First-principles data

monoclinic HfO2 (space group P21/c), Si on Hf's site next to W on Hf's site, net spin 1 μB at charge +1 and 2 μB at charge 0, in a metastable form at charge +1 | DD-r2SCAN (remark: such values missed their lab check) | vertical emission energy for recombination of a conduction band electron with the defect in charge state +1 1.96 eV | Franck-Condon photoionization energy for electron release from charge 0 3.86 eV
monoclinic zirconia, iridium substituting for zirconium, net spin moment: 2 μB for charge +1, 1 μB for charge 0 | HISS (remark: the spin is unsure; the host also self-traps holes; such values missed their lab check) | vertical emission energy for recombination of a valence band hole with the defect in charge state 0 1.16 eV | vertical photoionization energy for hole emission from charge state +1 3.03 eV